DFT results

HSE06 predicts that the (110) surface of MnFe2F8 (space group I-42m) (10.0 Å film) (remark: not the ground state) has an EA of 6.13 eV.

MS1 predicts that the (101) surface plane of K2SCl4Br2 (space group I4/m) (22.7 Å thick) has an EA of 4.05 eV.

PBEsol gives the (010) surface plane of Cd4HgS4Se (space group Imm2) (6.3 Å thick) an EA of 4.27 eV.

LDA gives neutral antisite vanadium on the bromine sublattice (next to 3 V) in a sheet of V2CdBr6 (27 atoms per supercell) (remark: not the ground state; doubtful) an EA of 4.27 eV.

HSE06 predicts that the (010) surface plane of CsLiCd3O4 (space group Cm) (3.7 Å thick) has an EA of 1.58 eV.

rev-vdW-DF2 gives a 2D slab of ordered SnS0.5Se1.5 (space group R-3m) (1L) an EA of 5.58 eV.

PBEsol predicts that the (100) surface plane of YAuO (space group P4/nmm) (5.7 Å thick) has an EA of 3.11 eV.

r2SCAN+D3(BJ) predicts that a 2D slab of CdPSe2S (space group C2/m) (2-layer) has an EA of 4.08 eV.

HSE06 predicts that the (100) surface plane of BaMg2O3 (space group Immm) (7.1 Å thick) has an EA of 1.51 eV.

r²SCAN predicts that the (110) surface of half-Heusler VRuSb (space group F-43m) (12.7 Å film) has an EA of 4.26 eV.

r²SCAN gives the (110) surface plane of LaNiBi (space group F-43m) (9.4 Å thick) an EA of 2.87 eV.

When BeO (P63mc) is measured, the electron affinity is 1.5 eV. LAK gives the (110) surface plane of zinc-blende beryllia (10.8 Å thick) an EA of 1.17 eV.

TASK gives the (100) surface plane of RbKSb2S4 (space group C2) (11.4 Å thick) an EA of 2.37 eV.

LDA gives a sheet of CdSnSCl2 (space group Cmcm) (2 layers) an EA of 3.54 eV.

r²SCAN gives the (100) surface plane of AgZn2AlSe4 (space group I-42m) (14.4 Å thick) an EA of 4.63 eV.

LDA predicts that the (10-11) surface plane of Li2TeF6 (space group P-31m) (9.6 Å thick) has an EA of 3.42 eV.

PBEsol gives a sheet of W2MoS4Te2 (remark: doubtful) an EA of 3.30 eV.

HSE06 predicts that the (001) surface of Ba2GeO4 (space group I4/mmm) (6.5 Å film) has an EA of 0.75 eV.

TASK gives the (11-20) surface plane of KLi2As (space group R-3m) (11.0 Å thick) an EA of 1.14 eV.

HSE06 predicts that the (11-20) surface plane of InGa4N2As3 (space group R3m) (5.6 Å thick) (remark: doubtful: the cell's symmetry or starting geometry may have kept it from a lower structure) has an EA of 4.19 eV.

HSE03 predicts that the (110) surface of pyrite PdN2 (space group Pa-3) (3.4 Å film) has an EA of 4.54 eV.

HSE06 predicts that a 2D slab of InSiTe3 has an EA of 4.18 eV.

HSE06+D3(BJ) gives a sheet of Hf2SSe3 (space group P21/m) (1 layer) an EA of 4.79 eV.

HSE06 predicts that the (100) surface plane of HgC4N2H4Br2 (space group C2/m) (11.9 Å thick) (remark: doubtful: this method may have relaxed the cell to another structure than the given one) has an EA of 2.81 eV.

PBEsol predicts that the (100) surface plane of AgCd2AlO4 (space group I-42m) (5.1 Å thick) has an EA of 5.57 eV.

r2SCAN+rVV10 predicts that a 2D slab of Sc2Sb2Se3Te3 (space group Cm) (1L) (remark: doubtful) has an EA of 4.09 eV.

r²SCAN predicts that vanadium incorporated on the tin sublattice in a sheet of TiSn2S6 (with 25% vanadium) has an EA of 6.21 eV.

PBEsol predicts that the (010) surface plane of In2SnTeO8 (space group Cmmm) (3.5 Å thick) has an EA of 5.64 eV.

PBEsol gives the (11-20) surface of InGaPSb (space group P3m1) (8.4 Å film) an EA of 3.93 eV.

TASK predicts that a 2D slab of Po3Bi2 (space group R-3m) (1L) has an EA of 3.86 eV.

r2SCAN+D3(BJ)-ATM predicts that a sheet of MoReS4 (space group Pm) (2 layers) has an EA of 4.51 eV.

r²SCAN predicts that a neutral vacancy on the selenium sublattice in a sheet of Sn3S4Se2 (27 atoms per supercell) has an EA of 5.03 eV.